| formula | space group | case | method | result |
|---|---|---|---|---|
| (110)-oriented rock-salt SrSe surface | - | t_film = 6.6 Å | PBEsol | mean distance to the closest neighbouring atom 3.054 Å; film thickness t from the outermost nuclear positions 4.378 Å; minimum atomic pair distance r_min 3.010 Å |
| (001)-oriented rock-salt LaAs surface | Fm-3m | t_film = 6.2 Å | PBE | mean distance to the closest neighbouring atom 2.985 Å; film thickness t from the outermost nuclear positions 3.048 Å; minimum atomic pair distance r_min 2.985 Å |
| Ga3Te2S | - | two-dimensional structure | PBE | electron affinity (EA) 3.75 eV |
| (100)-oriented LaTaO4 surface | I-4m2 | t_film = 8.0 Å | PBE | E_vac − E_VBM 5.77 eV |